crystal & symmetry & system & theory & remark & result \\
\hline
ferroelectric orthorhombic HfO$_2$ & - & O–O complex (O$_{\mathrm{i}}$–O$_{\mathrm{i}}$), charge +2, at a 3-fold site of O, C1 symmetry, atom: the O with the 2nd shortest nearest-neighbour distance of the defect's 3, with 1 O and 2 Hf as neighbours & DFT-r2SCAN & - & on-site IFC along the stiffest principal axis (rest of the lattice fixed) 28.9 eV/Å²; on-site force constant along the intermediate principal axis (all other atoms fixed) 26.1 eV/Å²; on-site force constant along the softest direction (all other atoms fixed) 5.92 eV/Å² \\
gas-phase dissociative electron attachment e⁻ + CoCp(CO)(thf) → Co(CO)(thf)⁻ (as loosely held pieces) + Cp & - & thf: tetrahydrofuran & B2GP-PLYP-D3(BJ)//ωB97X-D3(BJ) & not checked against measurements; a ground state's spin is unsure; spin-contaminated & 0 K thermochemical threshold energy 2.66 eV \\
HfO2/SiO2 on Si0.5Ge0.5(001) strained to Si & - & O atom (bonded to 2 Si at 1.65 to 1.66 Å with an angle of 139°; 2.3 Å from the defect's centre; 0.1 Å into the Si0.5Ge0.5 from the Si0.5Ge0.5/SiO2 interface at the channel's upper face) at a Si dangling bond (backed by one Ge, one O and one Si) with added Cl (charge 0; 0.2 Å into the Si0.5Ge0.5 from the Si0.5Ge0.5/SiO2 interface at the channel's upper face) in a stack & DFT-HSE06 & one small model of the interface; the alloy is an ordered stand-in & IAO partial charge on O in the ground state -0.88 e \\
formation of SiI* and Cl* from adsorbed SiClI on (010)-oriented ScSi with Sc/Si surface termination (Miller indices for c < a < b) & - & - & rev-vdW-DF2 & not checked against measurements & Δ$_r$E for separately adsorbed species -1.66 eV \\
dangling-bond center P2O≡In• near the interface between Al$_2$O$_3$ and an In-terminated InP(001) substrate & - & 0.4 Å into the InP from interface 2, the lower cation-terminated (001) face of InP against Al2O3, total charge 0, reaction: In-H + H2O → In-OH + H2 & r2SCAN+rVV10 & one path at one site in one model; an end point may not be fully relaxed; not checked against measurements & activation energy of the reverse reaction 1.23 eV \\
oxygen vacancy with incorporated sulfur near the interface between amorphous La$_2$O$_3$ and the amorphous SiO$_2$ beneath it & - & 0.5 Å from interface 1 on the amorphous La$_2$O$_3$ side & DFT-r2SCAN & one site in one model; not checked against measurements & passivation reaction energy (negative if exothermic) exchanging atoms with orthorhombic S$_8$, Fermi level at mid-gap of amorphous La$_2$O$_3$ -2.45 eV; reaction energy of defect + H$_2$S → passivated defect + H$_2$ (negative if exothermic), Fermi level at mid-gap of amorphous La$_2$O$_3$ -2.17 eV \\
OsAl & Pm$\bar{3}$m & La diffusing by the vacancy mechanism, replacing aluminum, with an aluminum-site vacancy as its partner & PBEsol on r2SCAN geometries & not checked against measurements; in the lowest pair an atom of Os has filled the Al vacancy and left its own site empty & solute–vacancy binding energy (positive = attractive) 1.23 eV \\
AlAs & - & substitutional C impurity at the Al site, net charge +1 e & HSE06 (partly with r2SCAN force constants) + T-matrix & not checked against measurements; the defect's scattering is probably a little low; a charged defect's resonance can depend on the cell's size & lowest phonon scattering resonance frequency (sharp or broad) from phase-shift analysis 4.5 THz \\
TiN & Fm$\bar{3}$m & atomic fluorine adsorbed on the (100) surface, (501) vicinal slab, no reconstruction, steps ∥ [010], terraces 10.5 Å across, 1 F/8.4 Å of step, mid-terrace adsorption with 1-fold bonding to terrace Ti & DFT-PBEsol & - & vertical distance above the unrelaxed terrace plane 1.97 Å; d$_{min}$(F-Ti) 1.84 Å \\
bare Ru(0001) & - & surface Ru atom (bonded to 9 Ru, and to 2 C and Mo of the adsorbate; 0.1 Å above the adsorbate-free surface's top heavy atom) beside intact adsorbed Mo(C6H6)2, coverage 0.99 per nm² & RPBE ΔSCF on r2SCAN+rVV10 geometries & its lab check passed, but had no case like this; partly dissociated, with a bond stretched by over 18%; at best metastable, as a reacted form is lower & Ru 3d5/2 BE (vs. E$_F$, one-point calibration to experiment) 279.79 eV; Ru 3d5/2 chemical shift referenced to the substrate's own Ru 3d5/2 line -0.21 eV \\
low quartz (SiO$_2$) & - & O–Hf complex (O$_{\mathrm{i}}$–Hf$_{\mathrm{Si}}$), charge +2, spin 1, about C1 symmetry, nucleus: O with 2 Si at 1.57 to 1.64 Å, 3.14 Å from the atom with the most spin & r2SCAN on HSE06 geometries & - & ¹⁷O NQCC -5.08 MHz; ∫(ρ↑ − ρ↓) dV over the atom's Voronoi cell 0.010 electrons \\
Si vacancy near the interface of nitrided SiO2 on Si0.75Ge0.25(110) strained to Si & - & 2.7 Å deep in Si$_{0.75}$Ge$_{0.25}$ from interface 1, site coordinated by 2 Ge and 2 Si & DFT-HSE06 & one site in one model; a nearby site is lower; a lower state of another sort isn't counted; the defect moves or rebonds away from this site; includes a wider rearrangement of the stack; its rebonding leaves an atom further out short of a bond; this method missed its lab check & effective correlation energy U (negative for negative-U behavior), charge state -1 0.22 eV \\
the reaction WO2Cl2(g) + 1/4 (CH3)3CNH2(g) → W(s) + CO2(g) + 2 HCl(g) + 1/4 NH3(g) & - & - & CCSD(T) with measured sublimation enthalpies & - & reaction enthalpy ΔH at T = 298 K 1.62 eV \\
nitrogen vacancy near the interface of (0001)-oriented GaN with Al$_2$SiO$_5$ & - & 1.5 Å into the GaN from interface 1 (Ga-face (0001) GaN against Al$_2$SiO$_5$), site bonded to 4 Ga & DFT-HSE06 & one site in one model; a charge may be bound only by the small cell; this method missed its lab check & effective correlation energy U (negative for negative-U behavior), charge state -1 1.59 eV; effective correlation energy U (negative for negative-U behavior), charge state -2 0.05 eV \\
formerly bare GaN(10$\bar{1}$0) after exchanging 1.0 N per nm² for F at 3 F per N & - & removal of one surface atom as GaF3(g), 0.99 nm² supercell & r2SCAN+rVV10 & not checked against measurements; an upper bound & energy required for removal at the least strongly held site found, any ligands being taken from the surface 6.60 eV \\
AlN (10$\bar{1}$0) face with all top aluminum sites singly occupied by NH$_2$ and all top nitrogen sites singly occupied by hydrogen & - & O atom (in C5H7O2, which has no bond to the surface; bonded to C; accepting 3 H bonds from N; one of 2 alike) of reacted acetylacetone (enol) (split into C5H7O2 (with no bond to the surface) and H (on N)), adsorbate coverage of 1.08 per nm² & r2SCAN+rVV10 & other products may be lower & bond distance R(O–C) 1.26 Å; closest H···acceptor contact distance in hydrogen bonds received from N–H groups 2.08 Å; height along the surface normal, measured from the adsorbate-free slab's topmost heavy atom 0.8 Å \\
diamond(100)-(2×1), with one H on each dimer atom & - & etch step (*C)2(*CH)CH + H(g) → (*C)(*CH)CH2 + *C• (H• breaking the C-C back bond), 1.01 nm² cell & r2SCAN+rVV10 & - & carbon-hydrogen distance in the transition-state geometry, for the bond that forms 1.38 Å; r‡(C-C), bond cleaved in the reaction 1.84 Å; lower-bound estimate of the imaginary harmonic frequency at the transition state 1271 1/cm \\
adsorbate-free Al (111) facet & - & Zr atom (bonded to 3 N and 5 C, and to Al of the surface) of intact adsorbed ZrCp(NMe2)3, adsorbate coverage of 0.91 per nm² & PBEsol ΔSCF on r2SCAN+rVV10 geometries & not checked against measurements; partly dissociated, with a bond stretched by over 18%; less sure for a transition metal in a compound & core-level Zr 3d5/2 binding-energy shift (relative to Zr bonded to 3 N and 5 C in gaseous ZrCp(NMe2)3, after adding the adsorbate-free surface's work function) -0.57 eV \\
Aurivillius-phase SrBi$_2$Ta$_2$O$_9$ & Cmc2$_1$ & substitutional Ir impurity at the Bi site & r2SCAN with HSE06 band edges & such peaks were too low in GaN & free-to-bound emission peak (radiative hole capture, initial q = 0) 1.27 eV \\
SiH$_3$N(CH$_3$)$_2$* dissociation to SiH$_2$N(CH$_3$)$_2$* + H* on the (112) face of Si-terminated tetragonal MoSi$_2$ carrying 1.8 C$_6$H$_6$ per nm² & - & supercell area of 1.65 nm² & RPBE//rev-vdW-DF2 & the barrier may be too high, as the path starts above the reactants' lowest state; the clean surface's cell may differ in width & coverage-induced shift of the transition-state energy from its clean-surface value, both relative to the gas phase 0.69 eV \\
isolated slab with 6 metal-atom layers built from bulk P21/c ZrO$_2$ in the (001) orientation & - & 2 × 1 lateral supercell, no passivation, La_Zr ×2 and V_O ×1 per 54 Å² cell, dopants in the outermost cation plane & r2SCAN+rVV10 & this method missed its lab check; includes a lasting rearrangement of the host; the doped film is only metastable with the dopants in the middle & segregation energy, E(La at site) − E(La at slab centre) -1.047 eV per La \\
gaseous BEt2 & - & name: diethylboron & binary-encounter-Bethe (BEB) theory on G0W0 levels//ωB97X-D3(BJ) & not checked against measurements & electron-impact ionisation rate coefficient for Maxwellian electrons at kT = 2 eV 5.7e-16 m³/s; electron-impact ionisation rate coefficient for Maxwellian electrons at kT = 3 eV 3.6e-15 m³/s; electron-impact ionisation rate coefficient for Maxwellian electrons at kT = 5 eV 2.1e-14 m³/s; electron-impact ionisation rate coefficient for Maxwellian electrons at kT = 10 eV 1e-13 m³/s \\
Ni$_{72}$Al$_{18}$C$_{10}$ in the amorphous state & - & liquid-quenched, aligned initial moments, atoms fixed, σ = σ↑ + σ↓ & LDA + Kubo-Greenwood on PBEsol geometries & the same calculation in PBEsol missed its lab check on glasses; spin mixing could raise it; some light atoms bonded to each other; a learned potential made the glass & residual resistivity 93.5 micro-ohm cm \\
hydroxylated α-Al$_2$O$_3$(0001) slab bearing 15.3 bridging OH per square nanometer of surface & - & band of the symmetric Si-C stretch of CH3 bonded to Si (one mode per cell) at the reacting site before the step O-SiMe3* + AlMe3 → O-AlMe2* + SiMe4 (earlier: SiMe3(NMe2) binds at O-H and loses NMe2 as HNMe2), 1.4 nm² surface cell & DFT-PBEsol & not checked against measurements & IR band intensity per simulation cell (electric field along the surface normal) 4.9 km/mol \\
zinc-blende ZnS & F-43m & Au on Zn's site, net spin 2 μB at charge +1 and 1 μB at charge 0 & r2SCAN + one-dimensional multiphonon theory with HSE06 coupling & such values missed their lab check badly, and real capture can be far faster & hole capture cross section by direct multiphonon emission at 300 K for the defect in charge state 0 3.2e-14 cm² \\
conversion of 5 Ti(CH$_3$)Cl$_3$ and 21 SiH$_3$Cl gas molecules into one formula unit of solid Ti$_5$Si$_3$ plus 18 SiH$_2$Cl$_2$, 11 H$_2$ and 5 CH$_4$ in the gas phase & - & - & optB88-vdW//rev-vdW-DF2 & this method missed its lab check, putting depositions too far uphill & ZPE-uncorrected reaction energy (electronic energies only) -3.52 eV; reaction free energy at 200 °C with each gas at 1 bar -6.42 eV; reaction free energy at 300 °C with each gas at 1 bar -7.07 eV; reaction free energy at 400 °C with each gas at 1 bar -7.71 eV \\
the reaction HCOOH* → HCO* + OH* on Rh(211) precovered with 1.7 (MeCp) per nm² & - & 1.78 nm² cell & optB88-vdW//rev-vdW-DF2 & the same calculation in rev-vdW-DF2 missed its lab check on clean surfaces' barriers; the layer rearranges into a lower form than its reference; the layer has a lower arrangement that the search missed & activation barrier for the back reaction starting from separately adsorbed products 1.11 eV \\
gas-phase dissociation Hnacnac → CH3NHCCHC(CH3)NCH3 + CH3 & - & parent molecule: N,N'-dimethyl-2,4-pentanediimine (enamine) & CCSD(T)//ωB97X-D3(BJ) & not checked against measurements & bond dissociation energy (BDE) at 0 K 4.27 eV \\
fluorinated wurtzite-phase ZnO(10$\bar{1}$0) carrying 11.9 F/nm² & - & C atom (bonded to H and 2 C) of intact adsorbed hexafluoroacetylacetone (enol), adsorbate coverage of 0.75 per nm² & r2SCAN ΔSCF on r2SCAN+rVV10 geometries & not checked against measurements; the surface is metastable, as it has a lower form; at best metastable, as a reacted form is lower; a bond of the surface opens; less sure, as electrons probably drifted into a level that the hole pulls down & C 1s XPS chemical shift with respect to gaseous hfacH (C bonded to H and 2 C) 0.16 eV; final-state (screening) part of the C 1s shift (relative to C bonded to H and 2 C in gaseous Hhfac) -1.01 eV \\
RhAl & Pm$\bar{3}$m & substitutional Mo impurity at the Al site & PBEsol on r2SCAN geometries & not checked against measurements & dissolution energy of Mo with elemental bulk Mo and Al as reference states 3.69 eV \\
Pb-doped Si$_3$Ge (P-4m2, 2.08% of Si sites substituted, 7.5×10²⁰ cm⁻³) & - & ordered alloy, charge-neutral dopants repeated periodically, Si_2Ge_2-coordinated site, cell at the pristine-host r2SCAN lattice, site symmetry mm2 (C2v), spin-orbit omitted & LAK on r2SCAN geometries & not checked against measurements; another form is close in energy, and other methods may prefer it & ΔE$_{VBM}$ (doped minus undoped, host cores aligned) 0.063 eV; Bloch character retained by the valence band edge 95 %; atom-projected weight of Pb at the valence band edge E$_V$ 4.2 %; host-core-aligned shift of the conduction band minimum (CBM) with doping 0.005 eV; retained spectral weight at the conduction band minimum (CBM) 97 %; fraction of the conduction band edge state on lead 1.1 % \\
second intermediate in the aqueous cleavage of the Si-O bond of Si(NH2)2(OH)-OSiH3 (a cluster model of silicon oxynitride) by HO2⁻ (keeping its O-O bond) & - & 3 further explicit waters, etchant at 1 mol/L, associative path; at this point: adduct & B3LYP-D4/C-PCM & - & Si–O(leaving group) distance 1.744 Å \\